At the DFT-r2SCAN level, W (space group Im-3m, No. 229) (fully relaxed (110)[001] shear deformation) shows a d_min(W–W) at peak stress (neighbor pairs of the unstrained lattice) of 2.58 Å and a length of the longest original W–W bond at the stress maximum of 3.37 Å.